compound  space group  functional  remark  result
AgAlTeSe  I212121  r2SCAN+rVV10  -  CBM effective mass 0.18 m₀
CaNiAl₆ intermetallic  #123  r2SCAN  -  lightness in the CIE L*a*b* color space 79; a* -3; b* -4; C*ab 5
CePd₂Ga₂ intermetallic  #129  r2SCAN  -  ρλ product along the least favorable axis 35.7 ×10⁻¹⁶ Ω m²
alpha-ThSi2-type SrSi₂  -  r2SCAN  -  bare Drude plasma energy 3.65 eV; minimum principal-axis bare plasma energy ħω_p,min 2.86 eV; lowest-energy plasmon 13.89 eV; localized surface plasmon resonance quality factor −ε1/ε2 at 633 nm 0.33; solar absorptance at zero transmittance 44 %; visible transmittance T_vis at a film thickness of 10 nm 42 %
LaYMn4Si4  P4/mmm  r2SCAN  -  electric field gradient Vzz at La -0.63 ×10²¹ V/m²; (Vxx − Vyy)/Vzz at the La site 0.00; La quadrupolar coupling constant CQ (absolute value) 3.13 MHz; highest La NQR frequency 0.671 MHz; electric field gradient Vzz at Y -2.38 ×10²¹ V/m²; (Vxx − Vyy)/Vzz at the Y site 0.00
CaYZnAl intermetallic  #216  r2SCAN  metallic, and in good metals electrons carry most of the heat  bulk/shear modulus ratio 1.44; longitudinal sound velocity 5.10 km s⁻¹; shear sound velocity 3.06 km s⁻¹; average sound speed v_avg 3.38 km s⁻¹; Debye temperature 349 K; κph,min 0.75 W/m-K
AuAs (gold arsenide)  #131  r2SCAN  -  bandgap calculated with spin–orbit coupling (SOC) 0.00 eV
CsSrInBr6  P312  HSE06  -  calculated minimum direct band gap 4.15 eV; bandgap calculated with spin–orbit coupling (SOC) 3.97 eV; calculated min. direct gap (incl. SOC) 4.00 eV
Sc13Hf3  Amm2  r2SCAN  -  ⟨V_Bader⟩(Sc) 19.2 Å3; ⟨V_Bader⟩(Hf) 44.6 Å3
CaAu₂GaAl intermetallic  #129  r2SCAN  -  partial DOS of Ca 3d states at EF per eV and Ca atom 0.41; partial DOS of Au 5d states at EF per eV and Au atom 0.097; partial DOS of Ga 4s states at EF per eV and Ga atom 0.051; partial DOS of Ga 4p states at EF per eV and Ga atom 0.56; partial DOS of Al 3p states at EF per eV and Al atom 0.46
TaAl₃ intermetallic  #59  r2SCAN  -  real permittivity ε′ at 633 nm 20; ε2 at 633 nm 27
Nb₂Co₅GaB₂ (niobium cobalt gallium boride)  #127  r2SCAN  -  ⟨V_Bader⟩(Nb) 12.7 Å3; ⟨V_Bader⟩(Co) 11.2 Å3; ⟨V_Bader⟩(Ga) 12.4 Å3; ⟨V_Bader⟩(B) 7.9 Å3
Ca₂Rh₃Bi intermetallic  #166  r2SCAN  -  ρλ product along the least favorable axis 20.8 ×10⁻¹⁶ Ω m²
Ba₂BeO₃ (barium beryllium oxide)  #64  r2SCAN  -  energy offset between the first and second valence bands 0.00 eV
HfVGa intermetallic  #139  r2SCAN  -  log-log slope of magnetic moment versus volume 2.23; bulk modulus of elasticity 130 GPa
Ce₃Tl₅ intermetallic  #63  r2SCAN  -  ħω_p 2.15 eV; Fermi-surface rms average of vF 2.80 ×10⁵ m/s; product of electrical resistivity ρ and carrier mean free path λ 31.7 ×10⁻¹⁶ Ω m²; smallest principal plasma frequency 1.91 eV; largest intraband plasma frequency 2.35 eV; product of bulk resistivity and mean free path (ρ0λ) along the optimal axis 27.2 ×10⁻¹⁶ Ω m²